{"formula": "HfS₂(101) slab", "sg": "P2₁/m", "case": "top layer S, then S and Hf, from the bulk band edges", "xc": "HSE06", "electron affinity [eV]": 5.03}
{"formula": "K2NiF4-type Ca₂SiO₄(001) slab", "sg": "I4/mmm", "case": "top layer O, then Ca, from the bulk band edges", "xc": "HSE06", "electron affinity [eV]": -1.37}
{"formula": "Sr₂VO(PO₄)₂(010) slab", "sg": "Cc", "case": "top layer 2 O, then Sr and P, from the bulk band edges", "xc": "r2SCAN+U", "electron affinity [eV]": 4.25}
{"formula": "MgCdZn2Te4", "sg": "I-42m", "case": "(001) surface, ending in half a plane of Zn over 2 Te, from the bulk band edges", "xc": "r2SCAN+rVV10", "electron affinity [eV]": 3.65}
{"formula": "GaAl4Sb5", "sg": "Imm2", "case": "(010) surface, ending in AlSb over AlSb, AlSb and AlSb, from the bulk band edges", "xc": "r2SCAN+rVV10", "electron affinity [eV]": 3.68}
{"formula": "jadeite (NaAlSi₂O₆)", "sg": "C2/c", "case": "(111̄)-oriented surface, top layer NaO, then SiO, from the bulk band edges", "xc": "r²SCAN", "electron affinity [eV]": 1.25}
{"formula": "YCu7O12", "sg": "Im-3", "case": "(100) surface, ending in half a plane of Cu over 2 O, from the bulk band edges", "xc": "r²SCAN", "electron affinity [eV]": 6.27}
{"formula": "CsSH(211) slab", "sg": "I4/m", "case": "top layer H, then Cs₂S₂, H and H, from the bulk band edges", "xc": "HSE06", "electron affinity [eV]": 0.46}